First-principles data

Q: What does r2SCAN+rVV10 give for a surface Ta atom (bonded to 5 N, and to 2 C of the adsorbate; 0.6 Å below the adsorbate-free surface's top heavy atom; one of 2 alike) beside intact adsorbed benzene on distorted form of the adsorbate-free c-TaN(100) surface (coverage 0.65 per nm²) (remark: the thin slab distorts; the surface is metastable, as it has a lower form)?
A: The minimum Ta–N bond length is 2.20 angstrom, the maximum Ta–N bond length is 2.34 angstrom and the length of the Ta-C bond to the adsorbed species is 2.68 angstrom.